Calculated properties

r2SCAN+rVV10 run on AlGeTe3 in No. 162 finished: formation energy = -0.29 eV per atom
hybrid DFT (HSE06) run on In3Al2N2P3 in No. 160, +1.2% uniaxial strain along [1-100] finished: energy relative to the unstrained cell = 1.046 meV/atom, uniaxial stress, positive in tension = 1.546 GPa